DFT results

* ScInAl (P-6m2), neutral Al vacancy, 36-atom cell, from the pure elements: DFT-PBEsol (remark: doubtful) formation enthalpy 0.5 eV
* Ta2Mo5 (R-3m), neutral Mo vacancy (next to 2 Mo and 6 Ta), 28-atom cell, Ta-rich: DFT-HSE06 (remark: doubtful: it includes the strain energy of another functional's geometry) formation enthalpy 3.9 eV
* TiCoPtAl (R3m), neutral platinum-on-cobalt antisite defect, 32-atom host supercell, chemical potentials taken from the elemental phases: r²SCAN+rVV10 formation enthalpy 0.0 eV
* Au2In3Sn (P-4m2), neutral In-on-Au antisite, 24-atom cell, from the pure elements: DFT-r2SCAN formation enthalpy 1.1 eV
* BaAuZn₂Ga (I4mm), neutral gallium interstitial, 25-atom host supercell, chemical potentials taken from the elemental phases: DFT-PBEsol formation enthalpy 0.9 eV
* Sr₃Sn₄Sb (I4/mcm), neutral strontium vacancy defect (11-fold site), 32-atom host supercell, chemical potentials taken from the elemental phases: DFT-HSE06 (remark: doubtful: it includes the strain energy of another functional's geometry) formation enthalpy 3.1 eV
* Au₆ZnGa (C2/m), neutral gold vacancy defect (next to 12 Au), 32-atom host supercell, chemical potentials taken from the elemental phases: PET-OMat-S (machine-learned potential) formation enthalpy 0.3 eV
* TiBiAl₂O₆ (R3), neutral lithium interstitial defect, 40-atom host supercell, chemical potentials taken from the elemental phases: r²SCAN+D3(BJ) (remark: doubtful: it includes the strain energy of another functional's geometry) formation enthalpy 0.0 eV
* NbN (P-62m), neutral N interstitial, 36-atom cell, N-rich: PET-MAD-S 1.6 (machine-learned potential) formation enthalpy 1.4 eV
* Ba4MgAg2 (P63/mmc), neutral Mg-on-Ag antisite, 42-atom cell, from the pure elements: DFT-r2SCAN formation enthalpy 0.6 eV
* Sc₆IrAg₅ (C2/m), neutral iridium-on-silver antisite defect (site 2 of 3), 36-atom host supercell, chemical potentials taken from the elemental phases: DFT-PBEsol formation enthalpy -1.4 eV
* BaFeP (P4/nmm), neutral phosphorus vacancy defect, 24-atom host supercell, chemical potentials taken from the elemental phases: SevenNet-0 (machine-learned potential) (remark: doubtful: it relaxed to a cell whose proportions differ from the given one's by over 8%) formation enthalpy 4.0 eV
* TiPt3Se8 (P-3m1), neutral Se-on-Pt antisite (site 2 of 2), 36-atom cell, from the pure elements: HSE06+D3(BJ) (remark: doubtful: it includes the strain energy of another functional's geometry) formation enthalpy 2.1 eV
* ScNi₂Ga (Fm3̄m), neutral nickel-on-scandium antisite defect, 32-atom host supercell, chemical potentials taken from the elemental phases: MACE-MPA-0 (machine-learned potential) formation enthalpy 1.6 eV
* Mg₂AlBiO₆ (R3), neutral bismuth vacancy defect, 40-atom host supercell, chemical potentials taken from the elemental phases: PBEsol+D3(BJ) (remark: doubtful: it includes the strain energy of another functional's geometry) formation enthalpy 10.3 eV
* Ga₂AlP₃ (Cm), neutral phosphorus vacancy defect (site 3 of 6), 36-atom host supercell, chemical potentials taken from the elemental phases: SevenNet-l3i5 (machine-learned potential) formation enthalpy 2.8 eV